The reaction Si-H + H2S → Si-SH + H2 of one molecule with one Si-H bond in hydrogenated amorphous SiC with 42 atomic percent hydrogen (simulated as Si40C44H60) (at one 1.48 Å bond picked as typical, with the attacked Si bonded to 1 H, 1 C and 2 Si, and the leaving H to 1 Si) was studied in r2SCAN on r2SCAN+rVV10 geometries (remark: the same calculation in r2SCAN+rVV10 missed its lab check on reaction energies; the glass is a bond-switching model), where its ΔEr (free gas + empty glass → reacted glass + free gaseous byproduct, < 0 if favorable) equals 0.64 eV.
Within rev-vdW-DF2, cyclo[C(CHC)CHCHCHCH]_ads → cyclo[C(CC)CHCHCHCH]_ads + H_ads at the Al/Ru-terminated RuAl(110) surface (remark: not checked against measurements) is found to have a ΔrE for separately adsorbed species of 0.04 eV.
The etch step (*Ge)(*GeH)2GeCl + Cl2(g) → (*Ge)(*GeH)GeCl2 + *GeHCl (Cl2 breaking the Ge-Ge chain bond) on Ge(110), with one H on each top Ge atom (1.36 nm² cell) was studied in HSE06-D3(BJ)//r2SCAN+rVV10 (remark: not checked against measurements), where its product energy relative to the separated reactants at the best site found equals -1.21 eV.
CH3NN* → CH2NN* + H* on Pt(111) was studied in r2SCAN+rVV10//rev-vdW-DF2 (remark: not checked against measurements), where its ΔrE for separately adsorbed species equals 0.16 eV.
Rh(100): cyclo[CCCHCHCHCH]* → cyclo[CCCCHCHCH]* + H* was studied in RPBE//rev-vdW-DF2 (remark: not checked against measurements), where its ΔrE for separately adsorbed species equals 1.23 eV.
The reaction Si-O + CH3OH → Si-OCH3 + H-O of one molecule with one Si-O bond in Si40O40N18C10H14 model of amorphous SiOCN with 11 at.% hydrogen (at one 1.6 Å bond picked as typical, with the attacked Si bonded to 3 O and 1 C, and the leaving O to 2 Si at an angle of 120° to the bond) was studied in r2SCAN on r2SCAN+rVV10 geometries (remark: the same calculation in r2SCAN+rVV10 missed its lab check on reaction energies; the glass is a bond-switching model; other bonds change too; the attacked bond doesn't fully break), where its reaction energy relative to the gas-phase molecule and the pristine glass (negative = exothermic) equals 2.13 eV.
The etch step (*Si)SiI3 + HI(g) → *SiH + SiI4(g) (HI breaking the last Si-Si back bond; once the site has reacted with 2 HI) on H-terminated Si(111) (one H per surface Si atom) (1.15 nm² cell) was studied in rev-vdW-DF2//r2SCAN+rVV10 (remark: not checked against measurements; may include the relief of strain in an etched pit; other bonds change too; the product probably lies well above its usual form), where its energy of the separated products relative to the separated reactants equals -0.32 eV.
Within RPBE//rev-vdW-DF2, SiH3Cl(ads) → SiH2Cl(ads) + H(ads) on Mo3Si(110) (Si termination, F precoverage 17.7 nm⁻²) (1.35 nm² cell) (remark: not checked against measurements; the surface itself rearranges) is found to have a ΔrE for separately adsorbed species of 2.25 eV.
Within optB88-vdW//rev-vdW-DF2, H2(ads) + Cl(ads) → HCl(ads) + H(ads) on Al-terminated Ni2Al3(10-11) (remark: not checked against measurements) is found to have a ΔrE for separately adsorbed species of 1.46 eV.
Within rev-vdW-DF2, the reaction MoCpN* + H* → MoN* + CpH* on Mo/N-terminated β-Mo2N(001) (remark: this method puts whole depositions too far uphill) is found to have a ΔrE for separately adsorbed species of 0.52 eV.
the SiH3SiH2–H bond-breaking step Si2H6* → SiH3SiH2* + H* on Si-terminated NiSi2(111) with 5.2 CH2CHCH2 nm⁻² preadsorbed (1.15 nm² cell) was studied in rev-vdW-DF2 (remark: not checked against measurements; the surface itself rearranges; the layer rearranges into a lower form than its reference; the layer rearranges into a higher form than its reference, and a lower one may exist; the layer has a lower arrangement that the search missed; the search may have missed a lower arrangement of the layer), where its ΔrE for separately adsorbed species equals -0.17 eV.
Within rev-vdW-DF2 on r2SCAN+rVV10 geometries, the reaction Al-O + NH3 → Al-NH2 + H-O of one molecule with one Al-O bond in non-crystalline LaAlO3 (at one 1.79 Å bond picked as typical, with the attacked Al bonded to 4 O, and the leaving O to 2 Al and 1 La at angles of 93° and 126° to the bond) (remark: the same calculation in r2SCAN+rVV10 missed its lab check on reaction energies; a learned potential made the glass; other bonds change too; the search is unsure in glasses with a metal; the attacked bond doesn't fully break; includes a lasting rearrangement of the glass) is found to have a reaction energy relative to the gas-phase molecule and the pristine glass (negative = exothermic) of 1.22 eV.
Within RPBE//rev-vdW-DF2, the reaction CHCHCHCHCCH* + O* → CHCCHCHCCH* + OH* on the W(110) surface (remark: not checked against measurements) is found to have a ΔrE for separately adsorbed species of 0.07 eV.
Within r2SCAN+rVV10//rev-vdW-DF2, the reaction AlH2(iPr-amd)* → AlH2* + iPr-amd* on Al-terminated NiAl(100) (iPr-amd: N,N'-diisopropylacetamidinate) (remark: this method puts whole depositions too far uphill) is found to have a ΔrE for separately adsorbed species of -0.18 eV.
Within optB88-vdW//rev-vdW-DF2, the reaction SiH2Cl2* → SiHCl2* + H* on Si-terminated MnP-type RhSi(011) (axes b < a < c) precovered with 4.4 CH2CHCH2 per nm² (1.58 nm² cell) (remark: not checked against measurements; the layer rearranges into a higher form than its reference, and a lower one may exist) is found to have a ΔrE for separately adsorbed species of -0.13 eV.
The etch step *NbOF + *F → NbOF2(g) (the Nb is an adatom, and takes F from the terrace) on Nb(110) with 7.3 F per nm² on its terrace (1.23 nm² cell) was studied in RPBE//r2SCAN+rVV10 (remark: not checked against measurements), where its surface reaction energy before product desorption equals -0.10 eV.
removal of O from IrO(cod)* to leave Ir(cod)* on Ir(100), with O adsorbed on the surface (cod: 1,5-cyclooctadiene) was studied in RPBE//rev-vdW-DF2 (remark: this method puts whole depositions too far uphill), where its ΔrE for separately adsorbed species equals -0.56 eV.
The ligand transfer F* + MoO2Cl2 → Cl* + MoO2FCl, which hands Cl to a top Zn atom (originally bonded to 4 F and 1 O) on fluorinated (10-10) facet of wurtzite-phase ZnO carrying 11.9 F per square nanometre (1.34 nm² cell) was studied in rev-vdW-DF2//r2SCAN+rVV10 (remark: not checked against measurements; other bonds change too; the surface is metastable, as it has a lower form), where its energy change from the most tightly bound state found to the separated products equals 0.71 eV.
the surface reaction CH3CNCH2(a) → CH3CN(a) + CH2(a) on NiSi(010) terminated by both Ni and Si atoms (cell with b < a < c) was studied in rev-vdW-DF2 (remark: not checked against measurements), where its ΔrE for separately adsorbed species equals -0.44 eV.
The reaction O-H* + O-HfCl3* → (O)2HfCl2* + HCl (later ligand exchange; following O-H* + HfCl4 → O-HfCl3* + HCl; the grafted Hf is bonded to one O and one OH of the surface) on amorphous HfO2 with 6.7×10¹⁴ OH/cm² (1.19 nm² cell) was studied in r2SCAN+rVV10 (remark: not checked against measurements; may be largely strain; one patch of a glass that a learned potential made), where its energy of reaction to the separated products equals 1.18 eV, its ΔE_rxn (adsorbed products, before desorption) equals 0.73 eV and its energy required to desorb the gaseous product equals 0.46 eV.
The ligand transfer O* + COCl2 → O-COCl* + Cl*, which hands Cl to a top Al atom (originally bonded to 3 O) on bare amorphous Al2O3 (1.11 nm² cell) was studied in HSE06-D3(BJ)//r2SCAN+rVV10 (remark: not checked against measurements; one patch of a glass that a learned potential made; the ligand ends on another atom), where its energy change from the separated reactants to the product equals -2.21 eV.
The reaction O-H* + Si2Cl6 → O-Si(SiCl3)Cl2* + HCl (first ligand exchange; SiCl3 = trichlorosilyl) on hydroxylated monoclinic ZrO2 (-111) with terminal OH, bridging OH and H2O densities of 2.3, 2.3 and 2.3 nm⁻² respectively (1.33 nm² cell) was studied in HSE06-D3(BJ)//r2SCAN+rVV10 (remark: not checked against measurements; other bonds change too), where its energy of the separated products relative to the separated reactants equals -0.96 eV, its energy change on going from infinitely separated reactants to surface-bound products, before any desorb equals -1.52 eV and its ΔE_des (gaseous product) equals 0.55 eV.
The reaction AlCH3(g) + NH2* → NH(AlH(CH3))* (insertion in a surface bond) at a surface In atom on H-terminated InN(0001) apart from the reaction site (H on three top atoms in four, a neighbouring In bears H, 1.30 nm² cell) was studied in rev-vdW-DF2//r2SCAN+rVV10 (remark: not checked against measurements; the surface rearranged as it relaxed), where its energy change on going from the separated reactants to the product equals -2.66 eV.
Within rev-vdW-DF2 on r2SCAN+rVV10 geometries, the reaction Y-O + HBr → Y-Br + H-O of one molecule with one Y-O bond in non-crystalline Y2O3 (at one 2.2 Å bond picked for a low transition state, with the attacked Y bonded to 6 O, and the leaving O to 4 Y at angles of 92°, 113° and 136° to the bond) (remark: the same calculation in r2SCAN+rVV10 missed its lab check on reaction energies; a learned potential made the glass; other bonds change too; the search is unsure in glasses with a metal; the molecule falls apart with no barrier; includes a lasting rearrangement of the glass) is found to have a reaction energy relative to the gas-phase molecule and the pristine glass (negative = exothermic) of -1.08 eV.
the surface step ZrHBr3* + H* → ZrBr3* + H2* on the Al-terminated (110) surface of D0_23 ZrAl3 was studied in rev-vdW-DF2 (remark: this method puts whole depositions too far uphill), where its ΔrE for separately adsorbed species equals 1.02 eV.
the reaction Co(tmeda)Cl2* → Co(CH3N(CH2)CH2CH2N(CH3)CH3)Cl2* + H* on Co/Si-terminated CoSi2(110) (tmeda: tetramethylethylenediamine) was studied in rev-vdW-DF2 (remark: this method puts whole depositions too far uphill), where its ΔrE for separately adsorbed species equals -0.49 eV.
Within optB88-vdW//rev-vdW-DF2, the splitting of adsorbed SiCl3N(CH3)2 into adsorbed SiCl2N(CH3)2 and one chlorine adatom on the silicon-terminated (210) face of HfSi (axis lengths b < c < a) (remark: not checked against measurements) is found to have a ΔrE for separately adsorbed species of -2.01 eV.
Within rev-vdW-DF2//r2SCAN+rVV10, the etch step *AlBr + HBr(g) → *AlBr-Br + H (on 1 N), where Br is shared with Al (HBr splitting its H-Br bond; once the site has reacted with 1 HBr) on bare AlN(10-10) (0.93 nm² cell) (remark: not checked against measurements; other bonds change too; the product isn't quite the equation's) is found to have an E_rxn (product minus isolated reactants) of -2.91 eV.
the reaction SiHOC(CH3)(CHC(CH3)(O))* → SiOC(CH3)(CHC(CH3)(O))* + H* on Sc/Si-terminated ScSi(010) (axes c < a < b) was studied in rev-vdW-DF2 (remark: not checked against measurements), where its ΔrE for separately adsorbed species equals 0.05 eV.
Within rev-vdW-DF2, the reaction Mo(cyclo[CCHCHCHCH])(Cp)* → Mo(Cp)* + cyclo[CCHCHCHCH]* on Mo/Si-terminated tetragonal MoSi2(110) (remark: this method puts whole depositions too far uphill; an adsorbate's ring lies on the surface, and has nearly left its metal) is found to have a ΔrE for separately adsorbed species of 0.27 eV.
Within rev-vdW-DF2, the reaction Ti(CH3CH(CH3)O)3(CH3C(CH3)O)* → Ti(CH3CH(CH3)O)3* + CH3C(CH3)O* on Si/Ti-terminated Ti5Si3(0001) (remark: this method puts whole depositions too far uphill; the program warned about an electronic state) is found to have a ΔrE for separately adsorbed species of -1.63 eV.
Within rev-vdW-DF2//r2SCAN+rVV10, the etch step (*N)3Si(NH2) + HF(g) → (*N)3SiF + NH3(g) (HF replacing NH2, with a neighbouring group of the surface as the proton's relay) on non-crystalline Si3N4 with surface concentrations [NH2] = 4.3 nm⁻² and [NH] = 4.3 nm⁻² (at the Si that starts bonded to N at 1.72, N at 1.75, N at 1.77 and N at 1.77 Å, whose 1.72 Å bond breaks, 1.16 nm² cell) (remark: not checked against measurements; its edge-sharing tetrahedra may be unusually reactive; one patch of a glass that a learned potential made; one site of one small amorphous model; the surface is metastable, as it has a lower form) is found to have an energy of the separated products relative to the separated reactants of -0.98 eV, a final-state energy relative to the separated reactants (products still adsorbed) of -1.19 eV and an E_des of the gaseous product of 0.21 eV.